Calculated properties

At the DFT-LDA level, Ge$_{2}$STe$_{2}$Se (Cm) shows a DOS within ~0.4 eV of E$_{F}$ of 0.409 states/eV per atom.
At the DFT-LDA level, Co$_{9}$TiTa$_{2}$ (P-3m1) (+1.5% biaxial strain parallel to (0001)) shows a DOS within ~0.4 eV of E$_{F}$ of 1.307 states/eV per atom.
At the vdW-DF-cx level, ZnRu$_{3}$SiGe (I4/mmm) shows a DOS within ~0.4 eV of E$_{F}$ of 0.616 states/eV per atom.
According to HSE, PtSi2 (Cmce) has a DOS within ~0.4 eV of E$_{F}$ of 0.231 states/eV per atom.
At the HLE17 level, trigonal Sn6SSeTe4 (P3m1, #156) (constrained to the Ge6SSeTe4 lattice) (remark: doubtful) shows a DOS within ~0.4 eV of E$_{F}$ of 0.081 states/eV per atom.
At the r²SCAN level, Ru$_{4}$La$_{2}$Si$_{3}$GeN$_{2}$ (Amm2) shows a DOS within ~0.4 eV of E$_{F}$ of 0.354 states/eV per atom and a highest Γ-point phonon frequency of the simulation cell of 938.6 cm-1.
According to GGA-PBEsol, Ag$_{4}$Pt$_{3}$Pd$_{2}$ (Fmm2) has a DOS within ~0.4 eV of E$_{F}$ of 0.775 states/eV per atom, a shear modulus (VRH average) of 58.20 GPa, a Hill-averaged Young's modulus of 158.1 GPa, a highest Γ-point phonon frequency of the simulation cell of 188.5 cm-1, a ΔH$_{mix}$ relative to Pd$_{5}$Ag$_{4}$ (I4/mmm) and Pt$_{5}$Ag$_{4}$ (I4/mmm) of 3.398 meV atom⁻¹ and a Poisson's ratio (Hill) of 0.358.
At the r²SCAN+D3(BJ) level, V$_{4}$SeS$_{7}$ (R3m) shows a DOS within ~0.4 eV of E$_{F}$ of 0.459 states/eV per atom, a DOS spin polarization near E$_{F}$ of 63.90 %, a highest Γ-point phonon frequency of the simulation cell of 408.1 cm-1, a maximum atom-resolved spin moment of 1.091 μ_B and a ΔH$_{mix}$ relative to VSe$_{2}$ (R-3m) and VS$_{2}$ (R-3m) of -3.286 meV atom⁻¹.
At the HSE level, HfS (P63/mmc) shows a DOS within ~0.4 eV of E$_{F}$ of 0.234 states/eV per atom and a highest Γ-point phonon frequency of the simulation cell of 348.6 cm-1.
According to r²SCAN, RuSr$_{4}$N$_{4}$ (C2/c) has a DOS within ~0.4 eV of E$_{F}$ of 0.407 states/eV per atom and a highest Γ-point phonon frequency of the simulation cell of 640.6 cm-1.
According to AM05, Ti2Ni3 (C2/m) has a DOS within ~0.4 eV of E$_{F}$ of 0.899 states/eV per atom.
At the r²SCAN+SOC level, Sr$_{9}$Te$_{2}$Se (C2/m) (cell parameters taken from Ba$_{9}$Te$_{2}$Se) shows a DOS within ~0.4 eV of E$_{F}$ of 0.900 states/eV per atom.
According to vdW-DF-cx+U, Mg2NbO3 (C2/m) (on the lattice of Mg2VO3) has a DOS within ~0.4 eV of E$_{F}$ of 0.161 states/eV per atom.
According to GGA-PBEsol, Ni$_{2}$PdPt (Cmmm) has a DOS within ~0.4 eV of E$_{F}$ of 1.492 states/eV per atom, a DOS spin polarization near E$_{F}$ of -45.73 % and a maximum atom-resolved spin moment of 0.766 μ_B.
At the AM05 level, VCrTi2Ta2C6 (C2) shows a DOS within ~0.4 eV of E$_{F}$ of 0.467 states/eV per atom, a DOS spin polarization near E$_{F}$ of 9.08 % and a maximum atom-resolved spin moment of 1.322 μ_B.
At the DFT-LDA level, Al$_{4}$Ir$_{6}$VTa (I4/mmm) (+2.4% [001] uniaxial strain, lateral dimensions fixed) shows a DOS within ~0.4 eV of E$_{F}$ of 0.392 states/eV per atom.
At the r²SCAN level, Cu$_{2}$SiO$_{4}$ (I-42d) shows a DOS within ~0.4 eV of E$_{F}$ of 0.378 states/eV per atom, a DOS spin polarization near E$_{F}$ of -81.46 % and a maximum atom-resolved spin moment of 0.698 μ_B.
At the GGA-PBEsol level, In$_{3}$Sc$_{2}$La (P4/mmm) shows a DOS within ~0.4 eV of E$_{F}$ of 0.762 states/eV per atom.
At the AM05 level, indium antimonide-IV (Cmcm) ([001] axis strained uniaxially by +2.4%) shows a DOS within ~0.4 eV of E$_{F}$ of 0.378 states/eV per atom and a stress along the uniaxial loading direction (positive for tension) of 1.213 GPa.
According to LAK, InAlTe$_{2}$ (P4/mmm) has a DOS within ~0.4 eV of E$_{F}$ of 0.387 states/eV per atom and a ΔH$_{mix}$ relative to InTe (Fm-3m) and AlTe (Fm-3m) of 57.53 meV atom⁻¹.
According to SOGGA, MoTaC$_{2}$ (P-6) (cell parameters taken from TaNbC$_{2}$) has a DOS within ~0.4 eV of E$_{F}$ of 0.394 states/eV per atom.
At the N12 level, AuPd$_{3}$ (R-3m) shows a DOS within ~0.4 eV of E$_{F}$ of 1.399 states/eV per atom.
According to r²SCAN+D4, InGa3As2N2 (Pm) has a DOS within ~0.4 eV of E$_{F}$ of 0.075 states/eV per atom.
At the GGA-PBEsol level, NbNi2Si3 (Cm) (remark: doubtful: it relaxed to a cell whose proportions differ from the given one's by over 8%) shows a DOS within ~0.4 eV of E$_{F}$ of 0.396 states/eV per atom and a highest Γ-point phonon frequency of the simulation cell of 382.2 cm-1.